{"compound": "Ra3SrSe4", "space_group": "Cmmm", "method": "DFT (PBEsol)", "wavenumber of the lowest-lying optical phonon at the Brillouin zone centre (negative if imaginary) [cm⁻¹]": 42.86, "orientationally averaged electronic relative permittivity ε_r,∞": 5.387, "static refractive index n(0) averaged over directions": 2.321}
{"compound": "C15 NbCo2", "space_group": "Fd-3m", "system": "ε_biax = +3% in the (001) plane", "method": "MACE-MPA-0 (machine-learned potential)", "wavenumber of the lowest-lying optical phonon at the Brillouin zone centre (negative if imaginary) [cm⁻¹]": 65.75}
{"compound": "Ta4SiC2As", "space_group": "P-6m2", "method": "DFT (PBEsol)", "wavenumber of the lowest-lying optical phonon at the Brillouin zone centre (negative if imaginary) [cm⁻¹]": 89.06, "phonon-limited in-plane resistivity ρ_ab at 300 K [micro-ohm cm]": 19.99, "c-axis electron-phonon resistivity at 300 K [micro-ohm cm]": 17.73, "λ": 0.328, "electron MFP at 300 K [nm]": 9.922}
{"compound": "TiCoAl2", "space_group": "P4/mmm", "method": "PET-OMat-S (machine-learned potential)", "wavenumber of the lowest-lying optical phonon at the Brillouin zone centre (negative if imaginary) [cm⁻¹]": 189.9}